Calculated properties

aqueous cleavage of the Si-O bond of Si(CH3)2-O in the ring Si(CH3)2O(SiH2O)2 (a cluster model of a low-k organosilicate) by water (helped by H3PO4), 3 additional explicit water molecules, 1 M etchant, direct pathway without adduct formation / PBE0-D3(BJ)/SMD//B3LYP-D4 (remark: this method missed its lab check) / Gibbs energy of the reactant complex relative to the separated reactants (25 °C) 20.5 kJ/mol / Gibbs energy of the transition state relative to the separated reactants (Si-O forms, Si-O breaks and 2 H transfers, 25 °C) 93.1 kJ/mol / Gibbs energy of the product complex relative to the separated reactants (25 °C) 13.8 kJ/mol
hydrolysis of the Si–Cl bond of SiCl2(OH)-Cl in water, 3 additional explicit water molecules, pure water, associative mechanism / ωB97M-V/SMD//B3LYP-D4 (remark: this method missed its lab check) / Gibbs energy of the reactant complex relative to the separated reactants (25 °C) 9.2 kJ/mol / Gibbs energy of the first transition state relative to the separated reactants (Si-O forms, 25 °C) 33.8 kJ/mol / Gibbs energy of the first intermediate relative to the separated reactants (adduct, 25 °C) 18.7 kJ/mol / Gibbs energy of the second intermediate relative to the separated reactants (adduct, 25 °C) 4.7 kJ/mol / Gibbs energy of the third transition state relative to the separated reactants (Si-Cl breaks, 25 °C) 5.9 kJ/mol / Gibbs energy of the product complex relative to the separated reactants (25 °C) -32.8 kJ/mol
breaking in water of the gallium–oxygen bond of Ga(OH)2(H2O)-OGa(OH)2(H2O), a cluster mimicking Ga2O3, by NH2OH binding through its own oxygen, explicit solvation by 3 further H2O, 1 mol dm⁻³ etchant, mechanism in which the metal first coordinates the new ligand / r2SCAN-D4/SMD//B3LYP-D4 (remark: this method missed its lab check; includes the metal's uptake of water; the metal may hold too few waters; forms with a further bridge, which can be much lower, were left out) / Gibbs energy of the reactant complex relative to the separated reactants (25 °C) -25.2 kJ/mol / Gibbs energy of the first transition state relative to the separated reactants (Ga-O forms and H transfer, 25 °C) 2.4 kJ/mol / Gibbs energy of the first intermediate relative to the separated reactants (with the bond whole and a new group other than water on the metal, 25 °C) -5.7 kJ/mol / Gibbs energy of the second transition state relative to the separated reactants (2 H transfers, 25 °C) -3.4 kJ/mol / Gibbs energy of the second intermediate relative to the separated reactants (with the bond whole and a new group other than water on the metal, 25 °C) -24.3 kJ/mol / Gibbs energy of the third transition state relative to the separated reactants (Ga-O breaks, 25 °C) 1.2 kJ/mol
aqueous oxidation of the Si-H bond of Si(OH)-H on an edge of a ten-atom cage cut from silicon and capped with H, as on a (100) face (a cluster model of silicon) by H2O2, 3 additional explicit water molecules, 1 M etchant, stepwise oxidation / r2SCAN-D4/SMD//B3LYP-D4 (remark: this method missed its lab check) / Gibbs energy of the reactant complex relative to the separated reactants (25 °C) 15.8 kJ/mol / Gibbs energy of the intermediate relative to the separated reactants (adduct, 25 °C) 60.6 kJ/mol / Gibbs energy of the second transition state relative to the separated reactants (H-O forms, Si-H breaks, O-O breaks and H transfer, 25 °C) 67.3 kJ/mol / Gibbs energy of the product complex relative to the separated reactants (25 °C) -421.6 kJ/mol
Ge–H cleavage of GeH(GeH3)2-H by OH⁻ (germanium cluster model, aqueous), no further explicit waters, etchant at 1 mol/L, direct path with no adduct / PBE0-D3(BJ)/SMD//B3LYP-D4 (remark: this method missed its lab check; with so few waters the separated reactants lie too high, so the etchant seems too reactive) / Gibbs energy of the reactant complex relative to the separated reactants (25 °C) 14.9 kJ/mol / Gibbs energy of the intermediate relative to the separated reactants (with the bond broken and a new group on the center, 25 °C) 67.4 kJ/mol / Gibbs energy of the second transition state relative to the separated reactants (H transfer, 25 °C) 66.4 kJ/mol / Gibbs energy of the product complex relative to the separated reactants (25 °C) 13.2 kJ/mol
the aqueous cleavage of the Si-N bond of Si(OH)3-N(SiH3)2 (a cluster model of silicon nitride) by HF2⁻ with NH4⁺, 3 further explicit waters, etchant at 1 mol/L, its parts already together, associative path / PBE0-D3(BJ)/SMD//B3LYP-D4 (remark: this method missed its lab check) / Gibbs energy of the reactant complex relative to the separated reactants (25 °C) 15.4 kJ/mol / Gibbs energy of the first transition state relative to the separated reactants (Si-F forms and H transfer, 25 °C) 53.6 kJ/mol / Gibbs energy of the first intermediate relative to the separated reactants (adduct, 25 °C) 37.7 kJ/mol / Gibbs energy of the second transition state relative to the separated reactants (H transfer, 25 °C) 73.0 kJ/mol / Gibbs energy of the second intermediate relative to the separated reactants (adduct, 25 °C) 31.2 kJ/mol / Gibbs energy of the third transition state relative to the separated reactants (Si-N breaks, 25 °C) 31.9 kJ/mol
cleavage of the Si–O bond by aqueous H2F3⁻ in the Si(OSiH3)3-OH cluster model of SiO2, explicit solvation by 3 further H2O, 1 mol dm⁻³ etchant, by an associative mechanism / LC-ωPBE-D3(BJ)/SMD//B3LYP-D4 (remark: this method missed its lab check) / Gibbs energy of the reactant complex relative to the separated reactants (25 °C) 29.6 kJ/mol / Gibbs energy of the first transition state relative to the separated reactants (Si-F forms and H transfer, 25 °C) 58.4 kJ/mol / Gibbs energy of the intermediate relative to the separated reactants (adduct, 25 °C) 36.3 kJ/mol / Gibbs energy of the second transition state relative to the separated reactants (Si-O breaks, 25 °C) 49.7 kJ/mol / Gibbs energy of the product complex relative to the separated reactants (25 °C) 11.4 kJ/mol
bond-cleaving attack of HF, accompanied by AcOH, on the Si–N bond of the Si3N4 cluster model Si(NH2)2(OH)-NHSiH3 in water, 3 more waters included explicitly, 1 mol dm⁻³ etchant with its components already associated, proceeds associatively / PBE0-D3(BJ)/SMD//B3LYP-D4 (remark: this method missed its lab check) / Gibbs energy of the reactant complex relative to the separated reactants (25 °C) -26.2 kJ/mol / Gibbs energy of the first transition state relative to the separated reactants (Si-F forms, 25 °C) 2.0 kJ/mol / Gibbs energy of the first intermediate relative to the separated reactants (adduct, 25 °C) -49.0 kJ/mol / Gibbs energy of the second intermediate relative to the separated reactants (adduct, 25 °C) -69.1 kJ/mol / Gibbs energy of the third transition state relative to the separated reactants (Si-O forms, 25 °C) -32.7 kJ/mol / Gibbs energy of the third intermediate relative to the separated reactants (adduct, 25 °C) -53.8 kJ/mol
H3O⁺-promoted hydrolysis of the Si–N bond of the Si3N4 model cluster Si(OH)3-NHSiF3 in water, explicit solvation by 3 further H2O, 1 mol dm⁻³ etchant, by an associative mechanism / ωB97M-V/C-PCM//B3LYP-D4 (remark: this method missed its lab check; probably too high, as the hydronium must stay beside the bond) / Gibbs energy of the reactant complex relative to the separated reactants (25 °C) 32.9 kJ/mol / Gibbs energy of the first transition state relative to the separated reactants (Si-O forms, 25 °C) 75.7 kJ/mol / Gibbs energy of the intermediate relative to the separated reactants (adduct, 25 °C) 52.6 kJ/mol / Gibbs energy of the second transition state relative to the separated reactants (Si-N breaks and H transfer, 25 °C) 50.6 kJ/mol / Gibbs energy of the product complex relative to the separated reactants (25 °C) 15.2 kJ/mol
cleavage of the Hf–O bond by aqueous H2PO4⁻ in the Hf(OH)3-OHf(OH)3 cluster model of HfO2, explicit solvation by 3 further H2O, 1 mol dm⁻³ etchant, mechanism in which the metal first coordinates the new ligand / ωB97M-V/C-PCM//B3LYP-D4 (remark: this method missed its lab check; includes the metal's uptake of water; the metal may hold too few waters; forms with a further bridge, which can be much lower, were left out) / Gibbs energy of the reactant complex relative to the separated reactants (25 °C) -79.8 kJ/mol / Gibbs energy of the first intermediate relative to the separated reactants (with the bond whole and a new group other than water on the metal, 25 °C) -115.5 kJ/mol / Gibbs energy of the second intermediate relative to the separated reactants (with the bond whole and a new group other than water on the metal, 25 °C) -175.3 kJ/mol / Gibbs energy of the third transition state relative to the separated reactants (2 H transfers, 25 °C) -103.4 kJ/mol / Gibbs energy of the third intermediate relative to the separated reactants (with the bond whole and a new group other than water on the metal, 25 °C) -141.5 kJ/mol / Gibbs energy of the fourth transition state relative to the separated reactants (Hf-O breaks, 25 °C) -74.6 kJ/mol
cleavage of the Si–F bond in Si(OH)3-F by aqueous NH3, explicit solvation by 3 further H2O, 1 mol dm⁻³ etchant, by an associative mechanism / ωB97M-V/C-PCM//B3LYP-D4 (remark: this method missed its lab check) / Gibbs energy of the reactant complex relative to the separated reactants (25 °C) 17.9 kJ/mol / Gibbs energy of the first transition state relative to the separated reactants (Si-N forms, 25 °C) 39.3 kJ/mol / Gibbs energy of the intermediate relative to the separated reactants (adduct, 25 °C) 20.4 kJ/mol / Gibbs energy of the second transition state relative to the separated reactants (Si-F breaks, 25 °C) 74.6 kJ/mol / Gibbs energy of the product complex relative to the separated reactants (25 °C) 69.5 kJ/mol
aqueous reaction Si(NH2)2F-NHSiH3 + F⁻ (Si–N cleavage, SiN_x cluster model), explicit solvation by 3 further H2O, 1 mol dm⁻³ etchant, by an associative mechanism / DLPNO-CCSD(T)/CBS//B3LYP-D4 plus ωB97M-V/SMD solvation (remark: this method missed its lab check) / Gibbs energy of the reactant complex relative to the separated reactants (25 °C) 26.8 kJ/mol / Gibbs energy of the first transition state relative to the separated reactants (Si-O forms and H transfer, 25 °C) 79.0 kJ/mol / Gibbs energy of the first intermediate relative to the separated reactants (adduct, 25 °C) 56.0 kJ/mol / Gibbs energy of the second transition state relative to the separated reactants (2 H transfers, 25 °C) 72.7 kJ/mol / Gibbs energy of the second intermediate relative to the separated reactants (adduct, 25 °C) 2.2 kJ/mol / Gibbs energy of the third transition state relative to the separated reactants (Si-F forms, 25 °C) 71.2 kJ/mol
cleavage of the Si–N bond of the silicon nitride cluster model Si(OH)3-NH2 by H3PO4 in aqueous solution, explicit solvation by 3 further H2O, 1 mol dm⁻³ etchant, by an associative mechanism / PBE0-D3(BJ)/SMD//B3LYP-D4 (remark: this method missed its lab check) / Gibbs energy of the reactant complex relative to the separated reactants (25 °C) -14.6 kJ/mol / Gibbs energy of the first transition state relative to the separated reactants (Si-O forms, 25 °C) -2.5 kJ/mol / Gibbs energy of the intermediate relative to the separated reactants (adduct, 25 °C) -35.0 kJ/mol / Gibbs energy of the second transition state relative to the separated reactants (Si-N breaks, 25 °C) -7.8 kJ/mol / Gibbs energy of the product complex relative to the separated reactants (25 °C) -75.8 kJ/mol
the aqueous cleavage of the Si-O bond of Si(OH)2F-OSiH3 (a cluster model of SiO2) by OH⁻, no further explicit waters, etchant at 1 mol/L, associative path / PBE0-D3(BJ)/SMD//B3LYP-D4 (remark: this method missed its lab check; with so few waters the separated reactants lie too high, so the etchant seems too reactive) / Gibbs energy of the reactant complex relative to the separated reactants (25 °C) -70.2 kJ/mol / Gibbs energy of the first transition state relative to the separated reactants (Si-O forms and H transfer, 25 °C) -11.7 kJ/mol / Gibbs energy of the intermediate relative to the separated reactants (adduct, 25 °C) -78.2 kJ/mol / Gibbs energy of the second transition state relative to the separated reactants (Si-O breaks, 25 °C) -39.3 kJ/mol / Gibbs energy of the product complex relative to the separated reactants (25 °C) -65.5 kJ/mol
aqueous-phase reaction of SiH3–OSiH3 (HSQ cluster model) with HF plus H3O⁺ that breaks the Si–O bond, 3 more waters included explicitly, 1 mol dm⁻³ etchant with its components already associated, proceeds associatively / ωB97M-V/SMD//B3LYP-D4 (remark: this method missed its lab check) / Gibbs energy of the reactant complex relative to the separated reactants (25 °C) 35.5 kJ/mol / Gibbs energy of the first intermediate relative to the separated reactants (adduct, 25 °C) 55.2 kJ/mol / Gibbs energy of the second intermediate relative to the separated reactants (adduct, 25 °C) 24.6 kJ/mol / Gibbs energy of the product complex relative to the separated reactants (25 °C) 16.8 kJ/mol
F⁻-promoted Si–O bond hydrolysis of the SiO2 cluster model Si(OH)3-OSi(OH)3 in water, explicit solvation by 3 further H2O, 1 mol dm⁻³ etchant, by an associative mechanism / LC-ωPBE-D3(BJ)/SMD//B3LYP-D4 (remark: this method missed its lab check) / Gibbs energy of the reactant complex relative to the separated reactants (25 °C) -4.7 kJ/mol / Gibbs energy of the intermediate relative to the separated reactants (adduct, 25 °C) 59.3 kJ/mol / Gibbs energy of the second transition state relative to the separated reactants (Si-O breaks and H transfer, 25 °C) 62.0 kJ/mol / Gibbs energy of the product complex relative to the separated reactants (25 °C) 1.0 kJ/mol